DFT (PBE) run on willemite-II Si3N4 in I-43d, +1.2% uniaxial strain along [111] finished: unit cell dimension a = 6.505 angstrom, density = 3.385 g/cm³, mean distance to the closest neighbouring atom = 1.756 angstrom, shortest Si–X distance (X in the first shell) = 1.755 angstrom, longest Si bond length in the first coordination shell = 1.765 angstrom, average transverse strain = -0.206 %; vs experiment: unstrained Si3N4 (phase not stated): density 3.17 g/cm³ (ceramic, hot isostatically pressed, not stated)
DFT (PBEsol) run on CoAl3 in Pm-3m, -3% uniaxial strain along [111] finished: average volume per atom = 13 Å³/atom